Simulation summary

| Crystal | Space group | Case | Method | Result |
|---|---|---|---|---|
| cesium potassium sodium telluride CsKNa2Te2 | P-3m1, no. 164 | (10-10) surface plane, slab thickness = 9.3 Å | HSE06 | calculated bandgap 1.97 eV |
| (001) intermetallic TaPt surface | Pmma, no. 51 | slab thickness = 5.0 Å | HSE06 | WF 4.16 eV |
| nickel tin antimonide Ni3Sn2Sb2 | P1, no. 1 | - | r2SCAN+rVV10 | electronic density of states near the Fermi level (within about 0.4 eV) 0.406 states/eV per atom |
| CuCo2As2O8 | P-1, no. 2 | - | CHGNet 0.3.0 (machine-learned potential) | bulk modulus 51 GPa |
| Sc3AuO6 | P-1 | neutral O vacancy (next to 4 Sc), 30-atom cell, from the pure elements | SevenNet-0 (machine-learned potential) | formation energy 1.77 eV |
| Pt3In2 | P63/mmc | Re substituting for Pt, 1 in 24 | PBEsol | ΔE_sub 2.75 eV |
| (100) intermetallic Ta8Sn surface | I4/mmm, no. 139 | slab thickness = 19.6 Å | r2SCAN+SOC | WF 4.05 eV |
| intermetallic YSc4 | I4/mmm, no. 139 | - | HISS | electronic density of states near the Fermi level (within about 0.2 eV) 1.463 states/eV per atom |